gas-phase dissociative ionization e⁻ + SeMe(SiH3) → SeMe + SiH3⁺ + 2 e⁻
functional: r²SCAN-D4//ωB97X-D3(BJ)
remark: not checked against measurements
thermodynamic energy threshold E_thr at 0 K: 11.33 eV

the gas-phase dissociative electron attachment e⁻ + GeMeCl3 → GeCl3⁻ + CH3
functional: B2GP-PLYP-D3(BJ)//ωB97X-D3(BJ)
remark: not checked against measurements
thermodynamic energy threshold E_thr at 0 K: -0.47 eV

gas-phase dissociative ionization e⁻ + CuCp(PF3) → Cu(PF3)⁺ + Cp + 2 e⁻
functional: ωB97M-V//ωB97X-D3(BJ)
remark: not checked against measurements
thermodynamic energy threshold E_thr at 0 K: 10.20 eV

gas-phase ion-pair dissociation e⁻ + ReF4 → ReF3⁺ + F⁻ + e⁻
functional: r²SCAN-D4//ωB97X-D3(BJ)
remark: not checked against measurements
thermodynamic energy threshold E_thr at 0 K: 10.37 eV

electron-impact dissociative attachment of TiOBr2 gas forming TiBr2 and O⁻
functional: r²SCAN-D4//ωB97X-D3(BJ)
remark: not checked against measurements
thermodynamic energy threshold E_thr at 0 K: 5.34 eV

the gas-phase dissociative ionization e⁻ + ZrF2(OH)2 → ZrF2(OH) + OH⁺ + 2 e⁻
functional: B2GP-PLYP-D3(BJ)//ωB97X-D3(BJ)
remark: not checked against measurements
thermodynamic energy threshold E_thr at 0 K: 18.44 eV

gas-phase ion-pair dissociation e⁻ + CH2ClI → CHClI⁺ + H⁻ + e⁻
functional: CCSD(T)//ωB97X-D3(BJ)
remark: not checked against measurements
thermodynamic energy threshold E_thr at 0 K: 11.33 eV

dissociative attachment of a free electron to MoH2Cl2 (gas phase, products MoHCl2⁻ and H)
functional: PBE0-D3(BJ)//ωB97X-D3(BJ)
remark: not checked against measurements
thermodynamic energy threshold E_thr at 0 K: 0.01 eV